Computed values

crystal; space group; case; method; result
NpRh3; Pm-3m; -; DFT (r2SCAN); "crystallographic density Dx 13.95 g/cm3; energy relative to competing phases -90 meV/atom; cohesion energy 5.73 eV/atom; density of states at the Fermi energy 1.08 per eV per atom"
CsSbSe2; P21/c; -; DD-RSH-CAM with spin-orbit coupling; calculated band gap 2.32 eV
Th2PdSi3; Fmmm; (111) surface; r²SCAN+rVV10; surface energy γ 1.46 J/m2
SmTiCo11(1 0 3) surface; Imm2; -; DFT (r2SCAN); surface energy γ 2.26 J/m2
Mg5AgGa2; Pbam; -; DFT (r2SCAN); "crystallographic density Dx 3.96 g/cm3; energy relative to competing phases 43 meV/atom; cohesion energy 2.26 eV/atom; density of states at the Fermi energy 0.34 per eV per atom"
RbLiTe; P4/nmm; -; DFT (r2SCAN); "G-modulus 11 GPa; modulus of elasticity in tension 28 GPa"
YAgTe2; P-421m; -; r²SCAN+rVV10; ΔEf -1.08 eV/atom
scandium tellurate; P321; -; r²SCAN+D4; "G-modulus 74 GPa; modulus of elasticity in tension 193 GPa"
HfZr2N2H; P-3m1; -; r²SCAN+rVV10; "crystallographic density Dx 9.13 g/cm3; energy relative to competing phases 62 meV/atom; cohesion energy 6.61 eV/atom; density of states at the Fermi energy 0.48 per eV per atom"
TaSe5; Cmcm; -; r²SCAN+rVV10; magnetic moment 0.00 μB per atom
thulium nickelate; Pnma; -; DFT (r2SCAN); "crystallographic density Dx 8.99 g/cm3; energy relative to competing phases -42 meV/atom"
GeSi2O6; C2; -; DFT (r2SCAN); r2SCAN electronic dielectric constant 2.56